## ordered Hf₀.₅Zr₀.₅O₂ (space group Pc), Sc_Hf–Ti_Hf, polar orthorhombic phase, Hf and Zr in alternate (001) planes, charge -1, atom: Ti with 7 O at 1.83 to 2.44 Å, part of the defect
r2SCAN ΔSCF results
remark: such values missed their lab check, which had only other elements
Ti 2p BE shift referenced to the titanium-on-hafnium defect with charge 0: -0.26 eV
initial-state term of ΔEB(Ti 2p) (reference: Ti on the Hf site, defect charge 0): -0.31 eV
final-state relaxation contribution to the Ti 2p BE shift (reference: Ti on the Hf sublattice at charge 0): 0.05 eV